Calculated properties

crystal	case	method	remark	initial-state O 1s binding-energy shift (relative to its element's mean in the defect-free film) [eV]	initial-state O 1s binding-energy shift (relative to the same atom without the defect) [eV]
melt-quenched amorphous InGaZnO4 (quench rate 3 K/ps)	O atom (bonded to 1 In, 1 Ga and 1 Zn; 3.75 Å from the defect) at an O vacancy (charge +2; the missing O was bonded to 2 In, 1 Ga and 1 Zn; nearest metals In at 2.3 Å, Zn at 2.4 Å, In at 2.4 Å, Ga at 2.7 Å and Zn at 3.2 Å)	r2SCAN	not checked against measurements; a learned potential made the glass; without the cell's charged background, about 0.2 eV higher per unit of positive charge; with the core hole its sign may differ	0.33	0.22